First-principles data

B3LYP-D4/C-PCM with no outer waters predicts that [MoO2(C6H5O3)(OH)(H2O)] (solvent: water) (distorted octahedral, singlet, ligand bound by 1 carbonyl O and 1 phenolic O; ligand, in any protonation state: maltolate) has a bond length from Mo to the ligand's phenolic O of 2.014 Å, a bond length from Mo to the ligand's carbonyl O of 2.235 Å, a bond length from Mo to oxo of 1.709 Å, a bond length from Mo to hydroxide of 1.909 Å and a bond length from Mo to water of 2.453 Å.